Simulation summary

Within r²SCAN, Lu2ZrS4 (Cmmm) is found to have a smallest principal value of ħω_p of 3.62 eV, a total solar absorptance of a smooth, flat surface of 58 %, a localized surface plasmon resonance quality factor −ε_1/ε_2 at 633 nm of 0.00, an optical reflectance for 633 nm light of 23 %, a light transmittance τ_v of a layer of thickness 10 nm under daylight illumination of 70 % and a polarization contrast in reflectance at 633 nm of 18 points. KCu2S2 (P-3m1) was studied in r2SCAN+rVV10, where its smallest principal value of ħω_p equals 1.18 eV, its total solar absorptance of a smooth, flat surface equals 63 %, its localized surface plasmon resonance quality factor −ε_1/ε_2 at 633 nm equals 0.00 and its optical reflectance for 633 nm light equals 8 %. Within PBEsol, tetragonal BaAl3Sn (I4mm) (wavelength: 633, thickness: 10) is found to have a smallest principal value of ħω_p of 2.83 eV, an optical reflectance for 633 nm light of 63 %, a localized surface plasmon resonance quality factor −ε_1/ε_2 at 633 nm of 0.09, a color coordinate L* of 84, an a* value of 0.00 and a yellowness (b*) of -1. Ba3Ca4Pt (R-3m) (wavelength: 800, thickness: 10) was studied in PBEsol, where its smallest principal value of ħω_p equals 2.27 eV, its optical reflectance for 800 nm light equals 64 %, its localized surface plasmon resonance quality factor −ε_1/ε_2 at 800 nm equals 0.65, its color coordinate L* equals 81, its a* value equals -1 and its yellowness (b*) equals 5. Within PBEsol, rhombohedral Li2Mg2In (R-3m) (wavelength: 300, thickness: 10) is found to have a smallest principal value of ħω_p of 4.65 eV, a second-largest principal plasma energy ħω_p as a fraction of the largest of 1, an optical reflectance for 300 nm light of 79 %, a localized surface plasmon resonance quality factor −ε_1/ε_2 at 300 nm of 2.71, a color coordinate L* of 89 and an a* value of -3. Within r²SCAN, half-Heusler MgAuSn (F-43m) is found to have a smallest principal value of ħω_p of 6.78 eV, a total solar absorptance of a smooth, flat surface of 34 %, a localized surface plasmon resonance quality factor −ε_1/ε_2 at 633 nm of 1.34, an optical reflectance for 633 nm light of 62 %, a light transmittance τ_v of a layer of thickness 10 nm under daylight illumination of 69 % and a polarization contrast in reflectance at 633 nm of 0 points. Within r²SCAN, cubic RaAu (Pm-3m) is found to have a smallest principal value of ħω_p of 5.41 eV, a total solar absorptance of a smooth, flat surface of 45 %, a localized surface plasmon resonance quality factor −ε_1/ε_2 at 633 nm of 0.62, an optical reflectance for 633 nm light of 57 %, a light transmittance τ_v of a layer of thickness 10 nm under daylight illumination of 62 % and a polarization contrast in reflectance at 633 nm of 0 points. rhombohedral Sr2Mg17 (R-3m) (wavelength: 350, thickness: 10) was studied in PBEsol, where its smallest principal value of ħω_p equals 3.88 eV, its second-largest principal plasma energy ħω_p as a fraction of the largest equals 0.92, its optical reflectance for 350 nm light equals 83 %, its localized surface plasmon resonance quality factor −ε_1/ε_2 at 350 nm equals 3.33, its color coordinate L* equals 94 and its a* value equals 0.00. Within r²SCAN, tetragonal K2Ag2Cl (P4/mmm) is found to have a smallest principal value of ħω_p of 0.88 eV, a total solar absorptance of a smooth, flat surface of 38 %, a localized surface plasmon resonance quality factor −ε_1/ε_2 at 633 nm of 4.23, an optical reflectance for 633 nm light of 69 % and a light transmittance τ_v of a layer of thickness 10 nm under daylight illumination of 86 %. tetragonal CaInSn2 (P4/mmm) (wavelength: 633, thickness: 10) was studied in PBE, where its smallest principal value of ħω_p equals 6.89 eV, its optical reflectance for 633 nm light equals 78 %, its localized surface plasmon resonance quality factor −ε_1/ε_2 at 633 nm equals 1.30, its color coordinate L* equals 91, its a* value equals -1 and its yellowness (b*) equals 1. Within r²SCAN, tetragonal BiThN (P4/nmm) (wavelength: 1064, thickness: 10) is found to have a smallest principal value of ħω_p of 1.13 eV, an optical reflectance for 1064 nm light of 72 %, a localized surface plasmon resonance quality factor −ε_1/ε_2 at 1064 nm of 6.50, a color coordinate L* of 74, an a* value of 3 and a yellowness (b*) of 12. Within PBEsol, BaMg2RhH8 (Pmmm) (wavelength: 633, thickness: 10) is found to have a smallest principal value of ħω_p of 3.32 eV, an optical transmission window width above the lowest-energy plasmon of 0.77 eV, an optical reflectance for 633 nm light of 12 %, a localized surface plasmon resonance quality factor −ε_1/ε_2 at 633 nm of 0.00, a color coordinate L* of 30 and an a* value of 16. Within r²SCAN, Ag2I3Br4 (R-3m) is found to have a smallest principal value of ħω_p of 1.11 eV, a total solar absorptance of a smooth, flat surface of 73 %, a localized surface plasmon resonance quality factor −ε_1/ε_2 at 633 nm of 0.00, an optical reflectance for 633 nm light of 27 % and a light transmittance τ_v of a layer of thickness 10 nm under daylight illumination of 38 %. Within r²SCAN, Dy4TiS6 (C2/m) is found to have a smallest principal value of ħω_p of 2.82 eV, a total solar absorptance of a smooth, flat surface of 59 %, a light transmittance τ_v of a layer of thickness 200 nm under daylight illumination of 1 % and a second-largest principal plasma energy ħω_p as a fraction of the largest of 0.87. Within r2SCAN+rVV10, tetragonal AcSbTe (P4/nmm) (wavelength: 633, thickness: 10) is found to have a smallest principal value of ħω_p of 0.91 eV, an optical reflectance for 633 nm light of 36 %, a localized surface plasmon resonance quality factor −ε_1/ε_2 at 633 nm of 0.00, a color coordinate L* of 54, an a* value of 19 and a yellowness (b*) of -7. tetragonal Li3Sn2 (I4/mmm) (wavelength: 800, thickness: 10) was studied in PBEsol, where its smallest principal value of ħω_p equals 3.70 eV, its second-largest principal plasma energy ħω_p as a fraction of the largest equals 1, its optical reflectance for 800 nm light equals 74 %, its localized surface plasmon resonance quality factor −ε_1/ε_2 at 800 nm equals 1.61, its color coordinate L* equals 89 and its a* value equals -1.